{"compound": "GaInLi2Te4", "space_group": "I-4", "method": "DFT-PBEsol", "ΘD (elastic) [K]": 164.0}
{"compound": "GaPdMg", "space_group": "P-6m2", "method": "DFT-PBEsol", "ΘD (elastic) [K]": 330.0}
{"compound": "K3MgCdBiO6", "space_group": "C2", "method": "DFT-PBEsol", "ΘD (elastic) [K]": 394.2}
{"compound": "ZnSiO3 (zinc metasilicate)", "space_group": "P-1", "method": "BEEF-vdW", "ΘD (elastic) [K]": 406.2}
{"compound": "HgCd2Se2S", "space_group": "Cm", "method": "PET-OMAD-S (machine-learned potential)", "ΘD (elastic) [K]": 168.5}
{"compound": "Cd5S3Te2", "space_group": "C2", "method": "Stillinger-Weber (force field)", "ΘD (elastic) [K]": 254.0}
{"compound": "Hg3SSe2", "space_group": "Cc", "method": "MACE-MPA-0 (machine-learned potential)", "ΘD (elastic) [K]": 144.1}
{"compound": "MgIn2S2Te2", "space_group": "C2", "method": "DFT-PBEsol", "ΘD (elastic) [K]": 187.0}